Simulation summary

SiO₂/Si(110) (model 2), O atom (bonded to 3 Si at 1.77 to 1.91 Å; 1.8 Å from the defect's centre; 3.1 Å into the amorphous SiO2 from the interface) at a Si dangling bond (backed by three O) (charge +1; 3.2 Å into the amorphous SiO2 from the interface) in a stack
functional: DFT-HSE06
remark: one small model of the interface
IAO partial charge on O in the ground state: -0.84 e